Computed values

LAK on r2SCAN geometries run on amorphous InGaZnO4 (a-InGaZnO4), O atom (bonded to 1 In, 1 Ga and 1 Zn; to 1 In, 1 Ga and 2 Zn without the defect; 3.29 Å from the defect) at interstitial H (charge +1; as a hydroxyl; nearest metals Ga at 2.4 Å, Zn at 2.4 Å, Zn at 2.5 Å, Zn at 2.8 Å and Ga at 2.9 Å) (remark: such values missed their lab check; a learned potential made the glass) finished: C_Q (e²qQ/h) of ¹⁷O = 5.01 MHz
r2SCAN+rVV10 run on Ir_3/CH3–Si(111) (one CH3 on each top-layer Si atom), minimum-energy configuration found, non-reacted with the surface (remark: this method missed its lab check; rests on an intact structure that is metastable against reacting with the surface) finished: per-atom energy with the bulk metal as zero = 4.37 eV, per-atom atomization energy of the supported cluster, to free atoms and the bare surface = 3.21 eV
r²SCAN run on Nb (space group Im-3m, #229), unsupported nanowire of diameter 0.83 nm with its axis along [110], made, 14 atoms/cell (remark: this method missed its lab check on elements' work functions; magnetic here, unlike the bulk, perhaps spuriously) finished: work function = 3.42 eV
HSE06 run on N_O with added H near the a-HfO2/a-InGaZn4O7 interface, 6.7 Å into the a-InGaZn4O7 from interface 1 (remark: one site in one model; the passivant doesn't stay bonded at the defect; this method missed its lab check) finished: A_iso(14N) of the atom with the highest spin population, q = +1 = 28.2 MHz
HSE06 run on Σ43 (335)[1-10] symmetric tilt grain boundary in diamond-cubic C (remark: not checked against measurements) finished: W_sep = 8.60 J m-2
r2SCAN on r2SCAN+rVV10 geometries run on amorphous Al2O3 with a surface OH density of 7.2 nm⁻², O atom (bonded to O and Al of the surface) of reacted atomic O (turned into HO2 (with OH from the slab, on Al)), coverage 0.90 × 10¹⁴ cm⁻² (remark: one small patch, and a learned potential made the glass; the surface is metastable, as it has a lower form; other products may be lower) finished: ground-state partial charge on O from Bader analysis = -0.77 e
HSE06-D3(BJ)//r2SCAN+rVV10 run on otherwise clean Si(001)-2×1, reaction H* + H* → H2(g) (recombinative desorption) at the two atoms of one dimer (Si-H and Ge-H), 2.36 nm² cell (remark: r2SCAN+rVV10 missed its lab check on barriers; a higher saddle may lie on the way; other bonds change too; the surface rearranged as it relaxed) finished: Ea = 2.03 eV, barrier for the back reaction of the adsorbed products = 0.52 eV
vdW-DF2 run on AlCl3 at bare θ-TaN(0001) with Ta termination, adsorbed without dissociation, 1.12/nm² (remark: the same calculation in r2SCAN+rVV10 missed its lab check; counts from the monomer, though the vapour can be largely dimers; the surface is metastable, as it has a lower form; at best metastable, as a reacted form is lower in r2SCAN+rVV10) finished: ΔE_ads (negative means binding) = -1.84 eV
optB88-vdW//rev-vdW-DF2 run on ring-opening step cyclo[CCCH2CH2CH(O)CCHCH2]* -> CCHCH2CCCH2CH2CHO* on the Ir(211) surface (remark: not checked against measurements) finished: ΔE of reaction with adsorbates at infinite separation = -0.64 eV
PBEsol on r2SCAN+rVV10 geometries run on unsupported (110) nanosheet comprising 8 cationic layers of m-ZrO2 (P21/c), O adatoms bound as peroxide, 3 per 39 Å² on each surface (remark: not checked against measurements) finished: E_surf (mean of both faces, relative to the crystal and free O2 at 0 K) = 1.84 J m-2, total energy referenced to the bulk monoclinic (P21/c) crystal and isolated O2 molecules at T = 0 K = 554.5 meV per cation, ΔE per O added as peroxide (from bare film + O2, ΔE < 0 favourable) = 0.378 eV, abs(E_vac(top face) − E_vac(bottom face)) = 0.00 eV
rev-vdW-DF2//r2SCAN+rVV10 run on bare (0001) face of ruthenium, reaction [C2H5O]* + Hf(MeCp)2Me(OMe) → Me* + [C2H5O]Hf(MeCp)2(OMe) (Hf(MeCp)2Me(OMe) = methoxo(methyl)bis(methylcyclopentadienyl)hafnium) at a full inhibitor layer of ethanol (bound by EtOH → C2H5O* + ½ H2; 5.7 per nm²), 1.57 nm² periodic slab model (remark: not checked against measurements; an unconfirmed saddle) finished: transition-state energy relative to the separated reactants = 1.71 eV, activation energy from the adsorbed state = 2.24 eV
r2SCAN+rVV10 run on bare W(110), inhibitor layer of isopropanol (bound by iPrOH → C3H7O* + ½ H2), 1.48 nm² cell (remark: this method missed its lab check on layers' densities and losses) finished: incremental reaction energy per molecule from 4 to 4.7 molecules per nm² = -0.60 eV
harmonic transition-state theory on optB88-vdW//rev-vdW-DF2 run on reaction RhCp(CO)2* + O* → Rh(cyclo[CCHCHCHCH])(CO)2* + OH* on Rh(211) (remark: the same calculation in rev-vdW-DF2 missed its lab check on barriers; the barrier may be far too high, as the path may not begin at the reactant's lowest pose) finished: log10 kb (s⁻¹ per site, unit coverages) at 300 °C = 0.2
HSE06 (partly with r2SCAN force constants) + T-matrix and Boltzmann transport run on wurtzite GaN (space group P63mc), Y on Ga's site, neutral, 1e20 defects/cm³, averaged over directions (remark: the same calculation in r2SCAN missed its lab check; from a small supercell, whose images affect the defect strongly) finished: lattice thermal conductivity κL at 300 K in the mass-only approximation for defect scattering = 215 W/(m K), phonon thermal conductivity at 300 K with defect-induced force-constant changes but no mass difference = 134 W/(m K)
r2SCAN-D4//PBE0-D3(BJ) run on gaseous TiEt2 finished: relative energy of the broken-symmetry singlet (triplet = 0) = 32.4 kJ mol⁻¹
HSE06 run on o-Hf0.5Zr0.5O2 (Pca2₁, polar) with 6.25% of O sites vacant and uncompensated, unstressed, disorder represented by a single Hf16Zr16O60 quasirandom cell (remark: not checked against measurements) finished: Hill average of the bulk modulus, KH = 201 GPa, GH = 108 GPa